According to transition-state theory on PBEsol with r2SCAN+rVV10's prefactor, a single germanium atom on the (100) face of rhodium (remark: the same calculation in r2SCAN+rVV10 missed its lab check on barriers; the prefactor is assumed, and may be tenfold off) has an exchange frequency per pathway with a surface atom at 25 °C of 9.3e-12 s⁻¹, an exchange frequency per pathway with a surface atom at 100 °C of 5.4e-07 s⁻¹, an exchange frequency per pathway with a surface atom at 250 °C of 0.14 s⁻¹ and an exchange frequency per pathway with a surface atom at 400 °C of 150 s⁻¹. According to transition-state theory on PBEsol, a lone Mo adatom on the Mn-alloyed Cu(111) surface, with Mn in 25% of top-layer sites (remark: not checked against measurements; functionals disagree on its spin; the added element's arrangement is assumed; the prefactor is assumed, and may be tenfold off) has an exchange frequency per pathway with a surface atom at 25 °C of 8.8e-12 s⁻¹, an exchange frequency per pathway with a surface atom at 100 °C of 4.9e-07 s⁻¹, an exchange frequency per pathway with a surface atom at 250 °C of 0.13 s⁻¹ and an exchange frequency per pathway with a surface atom at 400 °C of 130 s⁻¹. According to transition-state theory on RPBE with r2SCAN+rVV10's prefactor, a single Mo adatom on Al(111) with both in-plane lattice constants reduced by 1.5% (remark: not checked against measurements; functionals disagree on its spin; the prefactor is assumed, and may be tenfold off) has an exchange frequency per pathway with a surface atom at 25 °C of 7400 s⁻¹, an exchange frequency per pathway with a surface atom at 100 °C of 410000 s⁻¹, an exchange frequency per pathway with a surface atom at 250 °C of 3.9e+07 s⁻¹ and an exchange frequency per pathway with a surface atom at 400 °C of 4.9e+08 s⁻¹. According to transition-state theory on r2SCAN+rVV10 with RPBE's prefactor, a single indium atom on the (100) face of iron (remark: this method missed its lab check on barriers; the prefactor is assumed, and may be tenfold off) has an exchange frequency per pathway with a surface atom at 25 °C of 0.00026 s⁻¹, an exchange frequency per pathway with a surface atom at 100 °C of 0.43 s⁻¹, an exchange frequency per pathway with a surface atom at 250 °C of 2000 s⁻¹ and an exchange frequency per pathway with a surface atom at 400 °C of 220000 s⁻¹. At the transition-state theory on PBEsol with r2SCAN+rVV10's prefactor level, a single copper atom on the (100) face of platinum (remark: the same calculation in r2SCAN+rVV10 missed its lab check on barriers; the prefactor is assumed, and may be tenfold off) shows an exchange frequency per pathway with a surface atom at 25 °C of 0.0010 s⁻¹, an exchange frequency per pathway with a surface atom at 100 °C of 1.4 s⁻¹, an exchange frequency per pathway with a surface atom at 250 °C of 5100 s⁻¹ and an exchange frequency per pathway with a surface atom at 400 °C of 490000 s⁻¹. According to transition-state theory on RPBE with r2SCAN+rVV10's prefactor, a single iron atom on the (100) face of iridium (remark: the same calculation in r2SCAN+rVV10 missed its lab check on barriers; the prefactor is assumed, and may be tenfold off) has an exchange frequency per pathway with a surface atom at 25 °C of 1.8e-09 s⁻¹, an exchange frequency per pathway with a surface atom at 100 °C of 3.6e-05 s⁻¹, an exchange frequency per pathway with a surface atom at 250 °C of 2.9 s⁻¹ and an exchange frequency per pathway with a surface atom at 400 °C of 1500 s⁻¹. At the transition-state theory on PBEsol with r2SCAN+rVV10's prefactor level, a single In adatom on Mo(211) (remark: the same calculation in r2SCAN+rVV10 missed its lab check on barriers; the prefactor is assumed, and may be tenfold off) shows an exchange frequency per pathway with a surface atom at 25 °C of 2.4e-16 s⁻¹, an exchange frequency per pathway with a surface atom at 100 °C of 9.6e-11 s⁻¹, an exchange frequency per pathway with a surface atom at 250 °C of 0.00023 s⁻¹ and an exchange frequency per pathway with a surface atom at 400 °C of 0.80 s⁻¹. According to transition-state theory on PBEsol with r2SCAN+rVV10's prefactor, a single Al adatom on Ag(111) with both in-plane lattice constants reduced by 3% (remark: not checked against measurements; the prefactor is assumed, and may be tenfold off) has an exchange frequency per pathway with a surface atom at 25 °C of 1.8 s⁻¹, an exchange frequency per pathway with a surface atom at 100 °C of 500 s⁻¹, an exchange frequency per pathway with a surface atom at 250 °C of 300000 s⁻¹ and an exchange frequency per pathway with a surface atom at 400 °C of 1e+07 s⁻¹.